HSE06 run on monoclinic hafnium(IV) oxide, Ba at the Hf position adjacent to W at the Hf position finished: association energy (positive means attraction) for Ba_Hf^- + W_Hf^2+ ⇌ (Ba_Hf–W_Hf)^+ = 0.94 eV, association energy (positive means attraction) for Ba_Hf^2- + W_Hf^2+ ⇌ (Ba_Hf–W_Hf)^0 = 1.43 eV, association energy (positive means attraction) for Ba_Hf^2- + W_Hf^+ ⇌ (Ba_Hf–W_Hf)^- = 0.80 eV, association energy (positive means attraction) for Ba_Hf^2- + W_Hf^0 ⇌ (Ba_Hf–W_Hf)^2- = 0.22 eV